First-principles data

With GGA-PBEsol, we obtain for rhombohedral Cd1 H6 Zr1 (space group R-3m, rhombohedral) a mean atomic volume of 7.4 Å3/atom.
Calculations on Ga2Al2SbAs3 (space group Fmm2) (+3.6% shear strain between [001] and [010]) with WC yield a theoretical smallest direct gap of 0.638 eV.
Calculations on tetragonal Cu2 Ge2 Sr1 (space group I4/mmm, tetragonal) with SCAN (remark: doubtful: it includes the strain energy of another functional's geometry) yield a formation energy from the elements of -0.44 eV per atom.
With PET-OMat-S (machine-learned potential), we obtain for orthorhombic Pb1 S1 Sn1 Te1 (space group Pmmn, orthorhombic) (+1.2% [001] uniaxial strain) (remark: without LO-TO splitting) a maximum zone-center phonon frequency (no LO-TO splitting) of 165 cm-1.
Calculations on SnGeO4 (space group Cmmm) (-0.5% biaxial strain in the (001) plane) with GGA-PBEsol (remark: without LO-TO splitting) yield a maximum zone-center phonon frequency (no LO-TO splitting) of 783 cm-1.
With HSE, we obtain for orthorhombic Al3 As2 Sb1 (space group Imm2, orthorhombic) (ε = +2.4% along [100], all other strain components zero) a theoretical smallest direct gap of 1.879 eV.
Calculations on a 2D sheet of lead(II) oxide (PbO) (in-plane uniaxial ε = +6%, ⊥ shortest lattice translation) with HSE yield an electron affinity (EA) of 1.73 eV.
Calculations on 1T-platinum diselenide (-2% [1-100] uniaxial strain) with PBE+D3(BJ) yield a min. optical phonon freq. at Γ (imag. as negative) of 156.9 cm-1.
With GGA-PBEsol, we obtain for Na5Cl4Br (space group R-3m) (+2.4% biaxial strain in the (0001) plane) an effective mass of electrons of 0.37 m_e.
With r²SCAN, we obtain for cinnabar (mercury sulfide) (space group P3221, trigonal) (under biaxial strain of -2% in the (0001) plane) an orientationally averaged effective hole mass (harmonic average) of 1.361 m_e.
Calculations on tetragonal Ge1 N8 Si5 (space group I-4, tetragonal) ((001)-plane biaxial strain: +3%, cell clamped out of plane) with GGA-PBEsol yield an average nearest-neighbour interatomic distance of 1.783 angstrom, a minimum distance from Ge to its nearest neighbors of 1.870 angstrom and a maximum first-shell Ge–neighbour separation r_max of 1.870 angstrom.
Calculations on orthorhombic Al7 As6 P1 (space group Imm2, orthorhombic) (under biaxial strain of +0.5% in the (001) plane) with PET-OMat-S (machine-learned potential) yield an elastic strain energy of 0.399 meV atom⁻¹ and an average in-plane stress (tensile positive) of 0.544 GPa.